Simulation summary

crystal	space group	case	functional	ionization potential [eV]
Sb2TeSe2	R-3m	(01-18) surface, ending in Se over Sb, from the bulk band edges	r2SCAN+rVV10	4.81
CoK6S4	No. 186	(10-10) face, top layer K, then 2 K, from the bulk band edges	r2SCAN+rVV10	2.16
InSbS	No. 12	(100) face, top layer S, then Sb, from the bulk band edges	r2SCAN+rVV10	5.13
alpha-MnMoO4	C2/m	(010) surface, ending in 2 O (out of 6 O) over Mn, half a plane of Mo, 4 O (out of 6 O) and Mn2Mo2O4, from the bulk band edges	HSE06 hybrid DFT	6.53
CuSiAsS	No. 160	(11-20) face, top layer CuSiAsS, then CuSiAsS, from the bulk band edges	r2SCAN meta-GGA	4.70
W2CuBiO8	No. 2	(010) face, top layer half a plane of BiCu, then O, from the bulk band edges	HSE06 hybrid DFT	4.46
CuAu-ordered Ga2SbAs	P-4m2	(100) surface, ending in GaAs over GaSb, from the bulk band edges	HSE06 hybrid DFT	4.87
ZnCu2O4	No. 227	(311) face, top layer Cu, then 3 O, from the bulk band edges	HSE06 hybrid DFT	6.86
AuK2Sb	No. 63	(310) face, top layer Sb, then 2 K, from the bulk band edges	HSE06 hybrid DFT	3.12
MgZn2N2	P-3m1	(01-11) surface, ending in N over MgZn2, from the bulk band edges	HSE06 hybrid DFT	3.34
Na4Ga3Ge3O12Br	P-43n	(110) surface, ending in half a plane of Na2O2Br over GaGe, from the bulk band edges	r2SCAN meta-GGA	7.45
Ga7BN8	No. 8	(010) face, top layer Ga3BN4, then N, from the bulk band edges	r2SCAN meta-GGA	5.99